Simulation summary

| Formula | Symmetry | System | Theory | Remark | Result |
|---|---|---|---|---|---|
| HfWSi | Pnma | r2SCAN structure, axes b < a < c | LAK | - | resistivity–mean free path product for transport along a, constant-λ approximation 16.7 ×10⁻¹⁶ Ω m²; (ρ₀λ)_b, constant mean free path 29.3 ×10⁻¹⁶ Ω m²; (ρ₀λ)_c, constant mean free path 21.4 ×10⁻¹⁶ Ω m²; ρλ (constant λ, from direction-averaged σ) 21.3 ×10⁻¹⁶ Ω m² |
| Heusler Ni<sub>2</sub>NbSn | - | at the r2SCAN equilibrium geometry | LAK | the lattice has imaginary phonons at 295 K in one or more functionals | ρ₀λ product (constant mean free path approximation) 12.2 ×10⁻¹⁶ Ω m² |
| Zr<sub>3</sub>O | R-3c, #167 | at the r2SCAN equilibrium geometry | r²SCAN + spin-orbit coupling | - | resistivity–mean free path product for transport along a, constant-λ approximation 50.3 ×10⁻¹⁶ Ω m²; (ρ₀λ)_c, constant mean free path 20.9 ×10⁻¹⁶ Ω m²; ρλ (constant λ, from direction-averaged σ) 34.3 ×10⁻¹⁶ Ω m² |
| nickel diantimonide (NiSb<sub>2</sub>) | Pnnm, #58 | crystal structure from r2SCAN, cell edges c, a, b in order of increasing length | LAK | - | resistivity–mean free path product for transport along a, constant-λ approximation 16.3 ×10⁻¹⁶ Ω m²; (ρ₀λ)_b, constant mean free path 17.5 ×10⁻¹⁶ Ω m²; (ρ₀λ)_c, constant mean free path 14.2 ×10⁻¹⁶ Ω m²; ρλ (constant λ, from direction-averaged σ) 15.9 ×10⁻¹⁶ Ω m² |
| A15 Nb<sub>3</sub>Bi | - | at the r2SCAN equilibrium geometry | HSE | - | ρ₀λ product (constant mean free path approximation) 39.3 ×10⁻¹⁶ Ω m² |
| Ba<sub>3</sub>Pb<sub>5</sub> | Cmcm, #63 | DFT-r2SCAN optimised structure, b<sub>0</sub> < a<sub>0</sub> < c<sub>0</sub> | r²SCAN | - | resistivity–mean free path product for transport along a, constant-λ approximation 47.4 ×10⁻¹⁶ Ω m²; (ρ₀λ)_b, constant mean free path 34.9 ×10⁻¹⁶ Ω m²; (ρ₀λ)_c, constant mean free path 36.2 ×10⁻¹⁶ Ω m²; ρλ (constant λ, from direction-averaged σ) 38.8 ×10⁻¹⁶ Ω m² |
| YAu | Cmcm, #63 | r2SCAN-optimized geometry with lattice parameters a < c < b | GGA-PBEsol | - | resistivity–mean free path product for transport along a, constant-λ approximation 14.2 ×10⁻¹⁶ Ω m²; (ρ₀λ)_b, constant mean free path 17.2 ×10⁻¹⁶ Ω m²; (ρ₀λ)_c, constant mean free path 15.6 ×10⁻¹⁶ Ω m²; ρλ (constant λ, from direction-averaged σ) 15.6 ×10⁻¹⁶ Ω m² |
| LuRu<sub>3</sub>B<sub>2</sub> | P6/mmm, #191 | at the r2SCAN equilibrium geometry | r²SCAN + spin-orbit coupling | - | resistivity–mean free path product for transport along a, constant-λ approximation 13.9 ×10⁻¹⁶ Ω m²; (ρ₀λ)_c, constant mean free path 8.62 ×10⁻¹⁶ Ω m²; ρλ (constant λ, from direction-averaged σ) 11.5 ×10⁻¹⁶ Ω m² |